Calculated properties

When the transition state of the gas-phase oxidative addition CuCp + SiH4 → CuH(SiH3)Cp (triplet path) is calculated with ωB97X-D3(BJ), the magnitude of the imaginary frequency is 304 cm-1, the total Hirshfeld charge on the first reactant's atoms is 0.27 e and the net spin population on the first reactant's atoms is 1.44.
When the transition state of the gas-phase oxidative addition Rh(C2H4)2(acac) + CH3OH → RhH(C2H4)2(CH3O)(acac) (singlet path; acac: acetylacetonate) is calculated with ωB97X-D3(BJ), the magnitude of the imaginary frequency is 1161 cm-1 and the total Hirshfeld charge on the first reactant's atoms is 0.20 e.
We ran ωB97X-D3(BJ) on the transition state for protolytic elimination of HF from HfF₄ + CH₃C(O)OH to form Hf(CH₃C(O)O)F₃ in the gas phase (singlet pathway) and found that its magnitude of the imaginary frequency is 155 cm-1 and its total Hirshfeld charge on the first reactant's atoms is -0.07 e.
We ran ωB97X-D3(BJ) on the oxidative addition (OA) saddle point of the gas-phase reaction Pt(CH₂CHCH₂)₂ + HCl → PtH(CH₂CHCH₂)₂Cl (singlet pathway) and found that its magnitude of the imaginary frequency is 675 cm-1 and its total Hirshfeld charge on the first reactant's atoms is 0.33 e.
When the transition structure for formation of GeH₃Cl and AlH₂Cl via gas-phase ligand exchange of GeH₂Cl₂ with AlH₃ (singlet pathway) is calculated with ωB97X-D3(BJ), the magnitude of the imaginary frequency is 238 cm-1, the Ge-Al distance (additional bond between the two reactants) is 2.97 Å, the Ge-Al Mayer bond order (additional bond between the two reactants) is 0.19 and the total Hirshfeld charge on the first reactant's atoms is 0.04 e.
When the transition state of the gas-phase abstraction Ru(cod)(CO)3 + NH2 → Ru(cyclo[CH2CH2CHCHCH2CHCHCH])(CO)3 + NH3 (doublet path; cod: 1,5-cyclooctadiene) is calculated with ωB97X-D3(BJ), the magnitude of the imaginary frequency is 1420 cm-1, the total Hirshfeld charge on the first reactant's atoms is 0.08 e and the net spin population on the first reactant's atoms is 0.41.
When the first-order saddle point on the gas-phase protolysis pathway from In(CH₃)₂(NH₂) + NH₃ to In(CH₃)(NH₂)₂ + CH₄ (singlet pathway) is calculated with ωB97X-D3(BJ), the magnitude of the imaginary frequency is 1594 cm-1 and the total Hirshfeld charge on the first reactant's atoms is 0.03 e.
When the transition state for protolytic elimination of CH₄ from In(CH₃)₃ + HN(CH₃)₂ to form In(N(CH₃)₂)(CH₃)₂ in the gas phase (singlet pathway) is calculated with ωB97X-D3(BJ), the magnitude of the imaginary frequency is 1555 cm-1, the In-H distance (additional bond between the two reactants) is 2.07 Å, the In-H Mayer bond order (additional bond between the two reactants) is 0.12 and the total Hirshfeld charge on the first reactant's atoms is 0.04 e.
When the first transition state of H₂O₂-mediated Ga-O bond cleavage in the Ga₂O₃ cluster model Ga(OH)F(H₂O)-OGa(OH)₂(H₂O) in water, keeping the O-O bond of H₂O₂ intact (3 further explicit waters, etchant at 1 mol/L, a path on which the metal first binds the new group; at this point: Ga-O forms) is calculated with B3LYP-D4/C-PCM, the magnitude of the imaginary frequency is 73 cm-1 and the Ga-O distance (forming bond) is 2.653 Å.
When the transition state of the gas-phase silylation SiH2I2 + Si2Cl6 → SiHI2SiCl3 + SiHCl3 (singlet path) is calculated with ωB97X-D3(BJ), the magnitude of the imaginary frequency is 207 cm-1, the Si-Si distance (additional bond between the two reactants) is 2.61 Å, the Si-Si Mayer bond order (additional bond between the two reactants) is 0.37 and the total Hirshfeld charge on the first reactant's atoms is 0.09 e.
When the transition state of the gas-phase reaction Si(CH3)2(N(CH3)2)2 + Si(NH2)(OSiH3)3 → Si(CH3)2(NH2)(N(CH3)2) + Si(OSiH3)3(N(CH3)2) (singlet path; second reactant: a molecular model of an amino group on oxide; surface modeled: silicon oxynitride) is calculated with ωB97X-D3(BJ), the magnitude of the imaginary frequency is 71 cm-1 and the total Hirshfeld charge on the first reactant's atoms is 0.16 e.
When the transition state of the gas-phase protolysis Ti(N(CH3)2)4 + CH3CH(CH3)OH → Ti(CH3CH(CH3)O)(N(CH3)2)3 + HN(CH3)2 (singlet path) is calculated with ωB97X-D3(BJ), the magnitude of the imaginary frequency is 604 cm-1 and the total Hirshfeld charge on the first reactant's atoms is -0.02 e.
When the transition state of the gas-phase oxidative addition Ru(Me-amd)2(CO) + N2H4 → Ru(Me-amd)2(NH2)2(CO) (singlet path; Me-amd: N,N'-dimethylacetamidinate) is calculated with ωB97X-D3(BJ) (remark: spin-contaminated), the magnitude of the imaginary frequency is 1614 cm-1, the total Hirshfeld charge on the first reactant's atoms is 0.08 e and the magnitude of the net spin population on the first reactant's atoms is 0.48.
When the transition state of the gas-phase protolysis AlCl2F + HF → AlClF2 + HCl (singlet path) is calculated with ωB97X-D3(BJ), the magnitude of the imaginary frequency is 655 cm-1 and the total Hirshfeld charge on the first reactant's atoms is 0.02 e.
When the transition state of the gas-phase protolysis Ru(C2H5)Cp(CO)2 + PH3 → Ru(C2H5)(PH2)(CO)2 + CpH (singlet pathway) is calculated with ωB97X-D3(BJ), the magnitude of the imaginary frequency is 1145 cm-1 and the total Hirshfeld charge on the first reactant's atoms is -0.02 e.
When the transition state of the gas-phase reaction HfCp2Cl2 + cyclo[CH2SiH2CH2SiH2] → Hf(CH2SiH2CH2SiH2Cl)Cp2Cl (singlet path; second reactant: a molecular model of a carbosilane ring of two Si; surface modeled: a low-k organosilicate) is calculated with ωB97X-D3(BJ) (remark: another of the model's groups binds in the highest saddle, which may lie too low), the magnitude of the imaginary frequency is 89 cm-1, the Hf-Si distance (additional bond between the two reactants) is 3.22 Å, the Hf-Si Mayer bond order (additional bond between the two reactants) is 0.23, the Hf-H distance (additional bond between the two reactants) is 1.88 Å and the Hf-H Mayer bond order (additional bond between the two reactants) is 0.41.
We ran ωB97X-D3(BJ) on the transition state of the gas-phase abstraction Cu(P(CH3)3)(acac) + H → Cu(CH3C(O)CHC(CH2)O)(P(CH3)3) + H2 (doublet path; acac: acetylacetonate) and found that its magnitude of the imaginary frequency is 1462 cm-1, its total Hirshfeld charge on the first reactant's atoms is 0.02 e and its net spin population on the first reactant's atoms is 0.55.
When the first-order saddle point on the gas-phase protolysis pathway from NbF₂I₃ + HI to NbFI₄ + HF (singlet pathway) is calculated with ωB97X-D3(BJ), the magnitude of the imaginary frequency is 855 cm-1 and the total Hirshfeld charge on the first reactant's atoms is -0.04 e.
We ran ωB97X-D3(BJ) on the transition state of the gas-phase ligand exchange Si(OCH3)4 + SiH3N(CH3)2 → Si(N(CH3)2)(OCH3)3 + SiH3OCH3 (singlet path, step 2 of 2) and found that its magnitude of the imaginary frequency is 136 cm-1 and its total Hirshfeld charge on the first reactant's atoms is -0.07 e.
We ran ωB97X-D3(BJ) on the transition state of the gas-phase silylation TaH3Cp2 + Si2H6 → TaH2(SiH3)Cp2 + SiH4 (singlet pathway) and found that its magnitude of the imaginary frequency is 216 cm-1, its Ta-Si distance (additional bond between the two reactants) is 2.99 Å, its Ta-Si Mayer bond order (additional bond between the two reactants) is 0.37 and its total Hirshfeld charge on the first reactant's atoms is 0.20 e.
When the transition structure for formation of SiHClI₂ and SnHCl₃ via gas-phase ligand exchange of SiH₂I₂ with SnCl₄ (singlet pathway) is calculated with ωB97X-D3(BJ), the magnitude of the imaginary frequency is 110 cm-1, the Si-Sn distance (additional bond between the two reactants) is 3.17 Å, the Si-Sn Mayer bond order (additional bond between the two reactants) is 0.14 and the total Hirshfeld charge on the first reactant's atoms is -0.04 e.
When the transition structure for formation of MoO(CH₃)Cl₃ and Ga(CH₃)₂Cl via gas-phase ligand exchange of MoOCl₄ with Ga(CH₃)₃ (singlet pathway) is calculated with ωB97X-D3(BJ), the magnitude of the imaginary frequency is 93 cm-1 and the total Hirshfeld charge on the first reactant's atoms is -0.04 e.
We ran B3LYP-D4/C-PCM on the second transition state in the aqueous cleavage of the Ti-N bond of Ti(OOH)(OH)2-NHTi(OH)3 (a cluster model of titanium nitride in peroxide) by F⁻ (3 further explicit waters, etchant at 1 mol/L, a path on which the metal first binds the new group; at this point: Ti-N breaks) and found that its magnitude of the imaginary frequency is 84 cm-1.
We ran ωB97X-D3(BJ) on the transition state of the gas-phase protolysis NbCp(CO)4 + HI → NbI(CO)4 + CpH (singlet path) and found that its magnitude of the imaginary frequency is 221 cm-1, its Nb-H distance (additional bond between the two reactants) is 2.22 Å, its Nb-H Mayer bond order (additional bond between the two reactants) is 0.13 and its total Hirshfeld charge on the first reactant's atoms is 0.49 e.